DFT results

compound & symmetry & case & functional & result \\
\hline
Zn₂Zr₄O & C2/m, no. 12 & - & r²SCAN & bulk modulus 131 GPa \\
AlMg₂CuSe₄ & I4̄2m, no. 121 & - & r²SCAN & volume 23.9 Å³/atom \\
ordered GeTe₀.₇₅S₀.₂₅ & Pc, no. 7 & - & r²SCAN+rVV10 & shear modulus 22 GPa; Young's modulus 53 GPa \\
Co₃Mn₂Si & P6₃/mmc, no. 194 & double counting: fixed, bands: r2scan, kelvin: 600 & r²SCAN+DMFT at 600 K with a fixed double counting, paramagnetic & paramagnet's gap by DMFT 0.0 eV; paramagnet's largest lasting local moment along one axis by DMFT 3.29 μB; largest instantaneous local moment along one axis by DMFT 3.52 μB \\
CrV₅ & P3̄m1, no. 164 & - & r²SCAN & largest atomic moment 1.69 μB; magnetisation 0.09 T; size of the spin polarisation at Fermi level 11 %; lead of parallel spins over the best other order -17 meV per magnetic atom \\
Ba3Al2P4 & Pnma & (110) surface & r²SCAN & surface energy 0.61 J/m2 \\
Ru₃Sr₂O₈ & C2/m, no. 12 & - & PBE0 & largest atomic moment 1.18 μB; magnetisation 0.00 T; lead of parallel spins over the best other order -57 meV per magnetic atom \\
MnCaSrO₄ & I4mm, no. 107 & - & r²SCAN & bulk modulus 148 GPa \\
Fe₁₃Ge₃ & Pm3̄m, no. 221 & - & PBEsol+DMFT at 600 K with a fixed double counting & magnetic ions' share of the states at the poorer edge of the gap by DMFT, taken as 0 if there is no gap or a wide band sets it 0.00 %; mean lasting moment of the Fe atoms by DMFT 1.61 μB \\
Li5Ni2Fe5O12 & C2 & - & r²SCAN & formation energy -1.76 eV/atom \\
Cu3TaTe4 & P-43m & - & r²SCAN+rVV10 & energy given off on taking up O2 7.22 eV per molecule; mass that the first step takes up as O2 4.5 % \\
Rb₂Te₅ & C2/m, no. 12 & - & r²SCAN+rVV10 & shear modulus 9 GPa; Young's modulus 24 GPa \\